the gas-phase dissociative electron attachment e⁻ + PO2Cl → POCl + O⁻ by CCSD(T)//ωB97X-D3(BJ) (remark: not checked against measurements) -> reaction threshold energy from thermochemistry at 0 K 3.45 eV
the gas-phase dissociative ionization e⁻ + IrCp(C2Me2) → Ir(C2Me2) + Cp⁺ + 2 e⁻, C2Me2: 2-butyne by B2GP-PLYP-D3(BJ)//ωB97X-D3(BJ) (remark: not checked against measurements) -> reaction threshold energy from thermochemistry at 0 K 13.25 eV
the gas-phase dissociative ionization e⁻ + Sn(SiH3)4 → Sn(SiH3)3 + SiH3⁺ + 2 e⁻ by ωB97M-V//ωB97X-D3(BJ) (remark: not checked against measurements) -> reaction threshold energy from thermochemistry at 0 K 10.73 eV
gas-phase electron-impact dissociative ionization e + InH(NH3) → In(NH3)⁺ + H + 2e by ωB97M-V//ωB97X-D3(BJ) (remark: not checked against measurements) -> reaction threshold energy from thermochemistry at 0 K 7.52 eV
the gas-phase dissociative electron attachment e⁻ + BCl2I → BClI⁻ + Cl by r2SCAN-D4//ωB97X-D3(BJ) (remark: not checked against measurements) -> reaction threshold energy from thermochemistry at 0 K 3.42 eV
loss of a neutral W atom on electron ionization of gaseous W(PH3) to leave PH3⁺ and 2 free electrons by B2GP-PLYP-D3(BJ)//ωB97X-D3(BJ) (remark: not checked against measurements; includes a large, rough spin-orbit shift; a ground state's spin is unsure; the neutral has a lower form) -> reaction threshold energy from thermochemistry at 0 K 10.74 eV
ScH2⁻ + OH channel of dissociative attachment to ScH2(OH) in the gas phase by B2GP-PLYP-D3(BJ)//ωB97X-D3(BJ) (remark: not checked against measurements) -> reaction threshold energy from thermochemistry at 0 K 5.04 eV
gas-phase ion-pair formation e⁻ + MoCpMe2 → MoCpMe⁺ + CH3⁻ + e⁻ by ωB97M-V//ωB97X-D3(BJ) (remark: not checked against measurements; a ground state's spin is unsure) -> reaction threshold energy from thermochemistry at 0 K 8.47 eV
gas-phase electron-impact dissociative ionization ReO3Cl + e⁻ → O⁺ + ReO2Cl + 2e⁻ by PBE0-D3(BJ)//ωB97X-D3(BJ) (remark: not checked against measurements) -> reaction threshold energy from thermochemistry at 0 K 19.77 eV
electron-induced heterolytic cleavage CHF2CN → CHFCN⁺ + F⁻ in the gas phase, parent molecule: difluoroacetonitrile by PBE0-D3(BJ)//ωB97X-D3(BJ) (remark: not checked against measurements) -> reaction threshold energy from thermochemistry at 0 K 11.09 eV
the gas-phase dissociative ionization e⁻ + SnH2(AsH3) → SnH(AsH3) + H⁺ + 2 e⁻ by ωB97M-V//ωB97X-D3(BJ) (remark: not checked against measurements) -> reaction threshold energy from thermochemistry at 0 K 16.15 eV
gas-phase electron-impact dissociative ionization e + SiF2(NCO) → SiF(NCO)⁺ + F + 2e by r2SCAN-D4//ωB97X-D3(BJ) (remark: not checked against measurements) -> reaction threshold energy from thermochemistry at 0 K 14.44 eV
the gas-phase ion-pair formation e⁻ + Al(Me-amd) → Al⁺ + Me-amd⁻ + e⁻, Me-amd: N,N'-dimethylacetamidinato by r2SCAN-D4//ωB97X-D3(BJ) (remark: not checked against measurements) -> reaction threshold energy from thermochemistry at 0 K 8.76 eV
dipolar dissociation (DD) channel e + CF3CH2CF3 → H⁻ + [CF3CHCF3]⁺ + e (gas phase, rearranged cation), parent molecule: 1,1,1,3,3,3-hexafluoropropane by r2SCAN-D4//ωB97X-D3(BJ) (remark: not checked against measurements) -> reaction threshold energy from thermochemistry at 0 K 12.95 eV
gas-phase ion-pair formation e⁻ + SiMe3(StBu) → SiMe3⁺ + StBu⁻ + e⁻ by ωB97M-V//ωB97X-D3(BJ) (remark: not checked against measurements) -> reaction threshold energy from thermochemistry at 0 K 7.93 eV
electron-induced heterolytic cleavage SeO2 → SeO⁺ + O⁻ in the gas phase by PBE0-D3(BJ)//ωB97X-D3(BJ) (remark: not checked against measurements) -> reaction threshold energy from thermochemistry at 0 K 12.67 eV
gas-phase dissociative ionization e⁻ + Sn(OH)(Me-amd) → Sn(OH)⁺ + Me-amd + 2 e⁻, Me-amd: N,N'-dimethylacetamidinato by B2GP-PLYP-D3(BJ)//ωB97X-D3(BJ) (remark: not checked against measurements) -> reaction threshold energy from thermochemistry at 0 K 10.32 eV
the gas-phase dissociative ionization e⁻ + AlS → Al⁺ + S + 2 e⁻ by r2SCAN-D4//ωB97X-D3(BJ) (remark: not checked against measurements) -> reaction threshold energy from thermochemistry at 0 K 10.56 eV
gas-phase Fe(CO)2(N2)⁺ production via e⁻ + Fe(CO)3(N2) → Fe(CO)2(N2)⁺ + CO + 2e⁻ by B2GP-PLYP-D3(BJ)//ωB97X-D3(BJ) (remark: not checked against measurements; spin-contaminated) -> reaction threshold energy from thermochemistry at 0 K 8.05 eV
the gas-phase dissociative ionization e⁻ + MoEtCl3 → MoEtCl2 + Cl⁺ + 2 e⁻ by B2GP-PLYP-D3(BJ)//ωB97X-D3(BJ) (remark: not checked against measurements) -> reaction threshold energy from thermochemistry at 0 K 16.76 eV
the gas-phase dissociative electron attachment e⁻ + CF3CH2CF3 → CF3CH2⁻ + CF3, parent molecule: 1,1,1,3,3,3-hexafluoropropane by ωB97M-V//ωB97X-D3(BJ) (remark: not checked against measurements) -> reaction threshold energy from thermochemistry at 0 K 2.76 eV
gas-phase dissociative electron attachment e⁻ + IrMeF3 → IrMeF2 + F⁻ by PBE0-D3(BJ)//ωB97X-D3(BJ) (remark: not checked against measurements; a ground state's spin is unsure) -> reaction threshold energy from thermochemistry at 0 K -0.45 eV
gas-phase dissociative electron attachment e⁻ + Ir(Me-amd)(cod) → Ir(Me-amd)⁻ (rearranged) + cod, Me-amd: N,N'-dimethylacetamidinato, cod: 1,5-cyclooctadiene by ωB97M-V//ωB97X-D3(BJ) (remark: not checked against measurements; includes a large, rough spin-orbit shift) -> reaction threshold energy from thermochemistry at 0 K 4.06 eV
Pb⁻ + Cl channel of DEA to gaseous PbCl by ωB97M-V//ωB97X-D3(BJ) (remark: not checked against measurements) -> reaction threshold energy from thermochemistry at 0 K 2.88 eV